At the DFT-PBEsol level, HfFeGe (No. 194) shows an average volume per atom of 14.8 Å3/atom.